Compound  Space group  observed  Theory  Result
Y₇TaSi₈O₂₈  P1, #1  -  DFT (r2SCAN)  mass per unit volume 4.38 g cm⁻³; E_hull (compound itself excluded from the hull) 59 meV atom⁻¹; cohesive energy per atom 6.87 eV per atom
B3 BeS  -  band gap 5.5 eV  DFT (r2SCAN)  calculated band-gap energy 3.62 eV